{"compound": "Au1 Br6 Ta1", "space_group": "R-3", "method": "RS-DDH", "theoretical lowest direct band-gap energy E_dir [eV]": 1.747}
{"compound": "As2 Bi1 In1 Se2 Te4", "space_group": "Pm", "system": "+3% equibiaxial strain in (001), other strain components zero", "method": "HSE", "theoretical lowest direct band-gap energy E_dir [eV]": 0.749}